Simulation summary

Formula; System; Functional; Remark; Energy change on adsorption of the intact molecule (negative if bound) [eV]
clean W(110); "tetrakis(dimethylamido)hafnium adsorbed on a full inhibitor layer of trichloro(propyl)silane (bound by Si(nPr)Cl3 → SiC3H7* + 3 Cl*; 1.3 per nm²), less one molecule per cell,, 1.48 nm² of surface per supercell"; rev-vdW-DF2//r²SCAN+rVV10; "not checked against measurements; the inhibitors move aside, over an unknown barrier"; -3.30
bare CoSi2(111), ending in a Si-Co-Si trilayer; butanethiol adsorbed, 1.10 nm² cell; rev-vdW-DF2//r²SCAN+rVV10; not checked against measurements; -1.11
bare Mo(110); "MoO2Cl2 adsorbed on a full inhibitor layer of trimethoxy(propyl)silane (bound by Si(nPr)(OMe)3 → SiC5H13O2* + CH2O* + ½ H2; 2.0 per nm²), 1.54 nm² cell"; r²SCAN+rVV10; "not checked against measurements; it binds more strongly between the inhibitors; the adsorbed precursor is ionized, so this holds only at about one per cell"; -1.10
amorphous HfO2 with 6.7×10¹⁴ OH/cm²; diethyl disulfide adsorbed, 1.19 nm² of surface per supercell; HSE06-D3(BJ)//r²SCAN+rVV10; "not checked against measurements; one patch of a glass that a learned potential made"; -1.46